Calculated properties

SrRhBi2(001) surface (space group Cmcm, No. 63) | r2SCAN+rVV10 | electron work function 3.91 eV
stannite CuZn2GaSe4 | AMSET without the carriers' screening of phonons (r2SCAN's bands fitted to HSE06's, with spin-orbit coupling) | AMSET hole drift mobility at T = 600 K 19 cm2/V·s | maximum p-type power factor at 600 K from AMSET 16.4 μW/(cm K²) | AMSET-predicted Seebeck coefficient α at n_h = 10¹⁹ cm⁻³ and T = 600 K 418 uV/K | ZT_max (p-type, T = 600 K, κ_ph assumed) 0.57 | AMSET hole mobility along the second-best axis at 600 K 18 cm2/V·s | polar optical phonon scattering rate of holes in the pure crystal at 600 K 111.5 per ps
BiGa2Se4 (space group P4/nnc, No. 126) | r2SCAN+rVV10 | theoretical minimum direct band gap 2.41 eV
KHgI3 (space group Pna21, No. 33) | r2SCAN+rVV10 (remark: without LO-TO splitting) | maximum zone-center phonon frequency (no LO-TO splitting) 150 cm⁻¹
Pd5Al2 (space group Cccm, No. 66) | DFT (r2SCAN) | shear modulus μ 38 GPa | elastic modulus 105 GPa
TlCu4Se3 (space group P4/mmm) | DFT (r2SCAN) | average volume per atom 19.4 Å³ per atom
LaPd5 (space group P6/mmm), (11-21) surface | DFT (r2SCAN) | specific surface energy 1.40 J/m²
LiNbO2 (space group P63/mmc) | DD-RSH-CAM with spin-orbit coupling | theoretical bandgap 2.52 eV